1. CH3|Ge2|H at +1.5% strain with 11×10¹² holes per cm²: VASP (PBE, rigid bands) energy-gap Stark shift 9 meV, gate bias -0.0930 V, gate-stack CET 1.68 nm
2. half-Heusler LiMgSb (#216): DFT (r2SCAN) net magnetic moment μ 0.00 μB/atom